compound, theory, work of separation (WoS) [J/m²], closest atomic contact across the interface [angstrom], CPD [eV]
I4/mcm Mo5Si3(110) on Pm-3m YB6(110), r2SCAN+rVV10, 3.96, 2.00, -0.82
C2/c Cu6Sn5(100) on Fm-3m Ag(110), r2SCAN+rVV10, 1.86, 2.62, 0.27